| compound | case | theory | remark | result |
|---|---|---|---|---|
| initially bare m-HfO2(-111) in which O has been exchanged for S, 3.1 per nm² | recoil ejection of S from the surface, S recoil perpendicular to and away from the surface, outermost site, 2 S–Hf surface bonds, cell area 1.31 nm², 0 K | PBEsol on r²SCAN geometries | not checked against measurements | energy required to fully detach neutral S without re-optimisation of any atomic positions 7.31 eV |
| initially bare Si(111), with adatoms and rest atoms (2×2), then modified (added H: 2.6 per nm²) | recoil ejection of SiH from the surface, 1.54 nm² cell, 0 K, initial velocity along the outward normal given to the whole SiH unit, which is anchored by 3 Si-Si bonds and whose Si sits 2.86 Å below the top atom | HSE06 on r²SCAN geometries | the same calculation in r2SCAN missed its lab check on differences between elements' cohesive energies | energy required to fully detach neutral SiH without re-optimisation of either fragment 7.09 eV |